| crystal | space group | case | theory | remark | result |
|---|---|---|---|---|---|
| 2H-MoSe$_{2}$ | - | substitutional Nb impurity at the Mo site (NbMo) | DFT-HSE06 | this method missed its lab check | max. stable charge state q 0.00 e; lower limit of the stable charge states -1 e |
| isolated Fe adatom on Co(0001) | - | - | transition-state theory on RPBE | the same calculation in r2SCAN+rVV10 missed its lab check on barriers | single-path hopping rate in the most favourable direction at 25 °C 1.4e+10 s⁻¹; single-path hopping rate in the most favourable direction at 100 °C 3.9e+10 s⁻¹ |
| atomic Br adsorbed on Si-terminated Mo3Si(110) | - | - | optB88-vdW//rev-vdW-DF2 | the same calculation in rev-vdW-DF2 missed its lab check on binding energies | harmonic Gibbs free energy of adsorption at 10 Pa and 200 °C -1.95 eV; harmonic Gibbs free energy of adsorption at 10 Pa and 300 °C -1.75 eV; harmonic Gibbs free energy of adsorption at 10 Pa and 400 °C -1.55 eV |
| monoclinic O$_{2}$Zr | No. 14 | substitutional Ru impurity at the Zr site (RuZr), net spin 2 μB at charge 0 and 1 μB at charge -1 | DFT-r2SCAN | the host also self-traps holes; from an extrapolated curve; such barriers missed their lab check, and real ones can be far lower | classical h⁺ capture barrier (CCD curve crossing, q$_{initial}$ = -1) 0.80 eV |